## W3MoRu2 [Cmmm]
r2SCAN+SOC results
atomic volume: 15.2 Å^3/atom

## tetragonal Ta₂Pt₃ [I4/mmm, tetragonal]
SCAN+rVV10 results
density of states within about 0.2 eV of the Fermi energy: 0.702 states/eV per atom

## Li2Ba2ZrS5 [C2/m]
DFT (LDA) results
effective mass of electrons: 0.50 m_e

## tetragonal TiNb₃C₂N₂ [P4/mmm, tetragonal]
DFT (PBEsol) results
C33: 718.6 GPa
C44: 158.1 GPa
Hill-averaged Poisson ratio: 0.240
speed of sound (longitudinal, polycrystalline): 8.838 km s⁻¹
transverse acoustic velocity v_T in polycrystalline form: 5.168 km s⁻¹
Debye characteristic temperature from elastic data: 779.4 K

## tetragonal magnesium boron nitride [P4/mmm, tetragonal], +3% biaxial strain in the (001) plane, other dimensions held
PET-OMat-S (machine-learned potential) results
remark: without LO-TO splitting
maximum zone-center phonon frequency (no LO-TO splitting): 1693 cm-1

## cubic Y₆AlGaN₂ [Fm3̄m, cubic], +4.5% shear strain between [110] and [001]
DFT (r2SCAN) results
mean nearest-neighbour (NN) spacing: 2.563 Å
minimum distance from Ga to its nearest neighbors: 3.308 Å
maximum distance from Ga to its first-shell neighbors: 3.415 Å

## cubic Ba₂ScZrO₆ [Fm3̄m, cubic]
DFT (PBEsol) results
minimum optical phonon frequency ω_min at the Γ point (imaginary modes negative): 48.85 cm-1

## cubic HfRuCoSi [F4̄3m, cubic]
PBEsol+SOC results
density of states within about 0.2 eV of the Fermi energy: 0.455 states/eV per atom
maximum spin magnetic moment on a single atom: 0.789 Bohr magnetons
largest magnitude of the atomic orbital moment μ_L: 0.029 Bohr magnetons

## rhombohedral In₃GaSe₂S₂ [R3m, rhombohedral], at 6 GPa
r2SCAN+D3(BJ) results
minimum optical phonon frequency ω_min at the Γ point (imaginary modes negative): 36.94 cm-1

## rhombohedral In₇N₂P₄As [R3m, rhombohedral]
DFT (r2SCAN) results
unit-cell parameter a: 4.014 Å
c-axis lattice parameter: 69.38 Å
volumetric mass density: 5.304 g/cm3
mean nearest-neighbour (NN) spacing: 2.398 Å
minimum distance from P to its nearest neighbors: 2.502 Å
maximum distance from P to its first-shell neighbors: 2.551 Å

## monoclinic Na₃LiCu₄S₄ [C2/m, monoclinic]
HSE12s results
calculated band gap: 1.80 eV

## monoclinic Pb₂GeSiO₈ [C2/m, monoclinic], on the lattice of Sn2GeSiO8
hybrid DFT (HSE06) results
remark: doubtful: a control may not isolate what it is meant to, or may not be quite as described
calculated direct band gap: 2.619 eV